Formula  Symmetry  Case  Functional  Remark  Result
mercury lead iodide (HgPb₂I₄)  C2/m  -  HSE06  -  calculated direct gap Eg,dir 2.683 eV; hole conductivity effective mass (directional harmonic mean) 0.838 mₑ
VCuAu2  I-4m2  -  MACE-MPA-0 (machine-learned potential)  not the ground state  G_Hill 41.41 GPa; isotropic Young's modulus in the Voigt–Reuss–Hill (VRH) scheme 112.5 GPa; stiffness matrix element C11 160.5 GPa; stiffness matrix element C12 120.8 GPa; stiffness matrix element C13 115.6 GPa; stiffness matrix element C33 171.8 GPa
thallium copper sulfide (TlCuS)  P4/nmm  -  rVV10  doubtful: the gap is so narrow that the bands may be crossed or inverted  calculated direct gap Eg,dir 0.677 eV
Sc₂Ru₃Ga intermetallic  Cmmm  -  PBEsol  without LO-TO splitting  ω_max(Γ) 272 cm-1
V2O  P-3m1  on the lattice of Ti2O  LDA  -  DOS within ~0.2 eV of EF 1.190 states/eV per atom; average band velocity magnitude at EF 3.112 10⁵ m/s
In₄GaP₃Sb₂  R3m  +1.6% biaxial strain in the (11-20) plane  r2SCAN  -  lattice constant a 4.333 angstrom; lattice parameter c 53.95 angstrom; theoretical density 4.982 g/cc; mean nearest-neighbor separation 2.607 angstrom; shortest Sb–neighbor distance in the first coordination shell 2.680 angstrom; longest center-to-vertex distance in the Sb coordination polyhedron 2.856 angstrom
beryllium zinc sulfide (BeZn₃S₄)  P-4m2  -  LDA  -  hole conductivity effective mass (directional harmonic mean) 0.402 mₑ
YGaAl2N4  Pmm2  -  r2SCAN  -  static dielectric constant 10.5
LaCo₂SiAs  I4mm  -  PBEsol  -  bulk modulus 127 GPa
AlFBrI  R3m  on the lattice of ScFBrI  SevenNet-l3i5+D3(BJ) (machine-learned potential)  -  lowest q = 0 optical phonon frequency ν_opt (minus sign if imaginary) -226.7 cm-1
Nb4VC2N3  P-6m2  -  HSE06  -  calculated E_gap 0.00 eV
Lu₂Ru₃Pt intermetallic  R-3m  -  SevenNet-0 (machine-learned potential)  without LO-TO splitting  ω_max(Γ) 297 cm-1